MgIr2 (space group P63/mmc), (10-13) surface | r²SCAN | surface energy 2.02 J/m2
triclinic NaPrF4 (space group P1) | r2SCAN+rVV10 | density 5.01 g/cm³ | energy above competing phases -4 meV/atom
trigonal Co2Al (space group P-3m1), (0001) surface plane | r²SCAN | work function 4.17 eV
Th5AsS4 (space group Immm) | r²SCAN | net moment 0.00 μB/atom
hexagonal ThPdIn (space group P-62m) | r²SCAN | net moment 0.00 μB/atom
tetragonal Ag16Ga7AlB8S32 (space group I-4) | r2SCANh | energy of formation -0.53 eV/atom
In5As3Se3 (space group Cm) | the study of doping limits (r2SCAN, against HSE06's band edges) | p-type doping limit above the valence-band top 1.08 eV | n-type doping limit below the conduction-band bottom -0.40 eV | lower doping limit -0.40 eV
orthorhombic MgCdS2 (space group Pmc2_1) | HSE06 | calculated band gap 3.29 eV